First-principles data

With DFT (LDA), we obtain for CoPt in R-3m, No. 166 a net magnetic moment μ of 1.00 μB/atom. Measurements on CoPt (tetragonal, P4/mmm) find a saturation moment per atom of 1.18 μB.
Calculations on BiCoO2S in Pmm2, No. 25 (external pressure of 3 GPa) with rev-vdW-DF2 yield a net magnetic moment μ of 0.00 μB/atom.
With DFT-PBEsol, we obtain for Mn2FeCo in P4/mmm, No. 123 a net magnetic moment μ of 1.74 μB/atom.
Calculations on FeCo2Ni in P4/mmm, No. 123 with DFT-r2SCAN yield a net magnetic moment μ of 1.76 μB/atom.